Calculated properties

We ran harmonic transition-state theory on optB88-vdW//rev-vdW-DF2 on CCCHO* → CHCC* + O* on Rh(100) (remark: the same calculation in rev-vdW-DF2 missed its lab check on barriers) and found that its log10(k$_{1}$/s⁻¹), forward step, T = 200 °C is 0.7, its log10(k$_{1}$/s⁻¹), forward step, T = 300 °C is 2.9, its log10(k$_{1}$/s⁻¹), forward step, T = 400 °C is 4.4 and its log10 of the backward rate constant in site⁻¹ s⁻¹ at 300 °C and unit coverages is 6.0. We ran ωB97M-V/SMD//B3LYP-D4 with 12 explicit outer waters plus a DLPNO-CCSD(T) correction found without them on the aqueous equilibrium [SnCl2(H2O)] + Cl⁻ ⇌ [SnCl3]⁻ + H2O (remark: the same calculation in ωB97M-V/SMD missed its lab check; the method's mean absolute error on like measurements is 2.3 log units) and found that its common logarithm of the equilibrium binding constant at 25 °C is 0.7. When one CO2 molecule in borosilicate glass with four B to 15 Si (modelled as Si30B8O72) (at one cell's lowest site, centred 3.32 Å from the nearest atom of the undisturbed glass, closest contact O to O 3.08 Å) is calculated with r²SCAN on r²SCAN+rVV10 geometries (remark: not checked against measurements; the glass is a bond-switching model), the incorporation energy relative to the isolated gas species (negative if bound) is -0.17 eV. We ran r2SCAN on interstitial C at the Σ5 (210)[001] symmetric tilt grain boundary in fcc Cu (one C atom per 0.14 nm² of boundary, pulled along its normal at 0 K with the lateral lattice held, 30-site bicrystal 3.6 Å across at its narrowest with boundaries 12 Å apart, strain counted from the clean bicrystal's length, tension positive) and found that its normal stress at 18% elongation is 20.1 GPa, its normal stress at 19.5% elongation is 20.7 GPa, its normal stress at 20.25% elongation is 16.2 GPa and its normal stress at 21% elongation is 15.3 GPa. We ran r2SCAN on the vacancy-iron pair (V$_\text{N}$–Fe$_\text{Ga}$) in gallium nitride (GaN) (global-minimum configuration found for each charge state) (remark: not checked against measurements) and found that its minimum principal component of the elastic dipole tensor for q = 0 (positive = expansive) is -6.8 eV, its median of the three elastic dipole tensor eigenvalues for the defect with charge 0 (positive when the crystal tends to expand) is -3.1 eV and its largest eigenvalue of the defect force-dipole tensor at charge 0 (positive when the defect expands the lattice) is -2.1 eV. When the gas-phase protolysis AlH(CH3)2 + (CH3)2NNH2 → Al(CH3N(CH3)NH)(CH3)2 + H2 is calculated with transition-state theory with Eckart tunneling on CCSD(T)//ωB97X-D3(BJ) (remark: the same calculation in ωB97M-V missed its lab check on rates), the log₁₀ of the second-order rate constant (cm³ molecule⁻¹ s⁻¹) in the infinite-pressure limit at 100 °C is -15.8, the log₁₀ of the second-order rate constant (cm³ molecule⁻¹ s⁻¹) in the infinite-pressure limit at 200 °C is -15.7, the log₁₀ of the second-order rate constant (cm³ molecule⁻¹ s⁻¹) in the infinite-pressure limit at 300 °C is -15.5 and the log₁₀ of the second-order rate constant (cm³ molecule⁻¹ s⁻¹) in the infinite-pressure limit at 400 °C is -15.4. When the band of the bend of CH bonded to two C and Ru (mixed with the C-C stretch of CH bonded to two C and Ru; wag of CH2 bonded to two C; the highest in wavenumber of 7 such; 2 modes per cell) at the reacting site after the step Ru(chd)(CO)3 → Ru(chd)(CO)2* + CO (chd = 1,3-cyclohexadiene) on hydroxylated α-Al$_{2}$O$_{3}$(0001) (15.3 bridging OH/nm²) (slab model with a cell area of 1.4 nm²) is calculated with rev-vdW-DF2 (remark: not checked against measurements; the product may have lower forms), the infrared intensity per cell for polarization perpendicular to the surface is 2.7 km/mol. When the etch step (*Ge)3GeF + H(g) → (*Ge)2GeHF + *Ge• (H• breaking the Ge-Ge back bond) on slab of Ge(111) whose top-layer atoms are each capped with one F (lateral cell size: 1.25 nm²) is calculated with r²SCAN+rVV10, the Δμ$_{⊥}$ per cell (initial surface → adsorbed products, outward positive) is 0.17 e Å.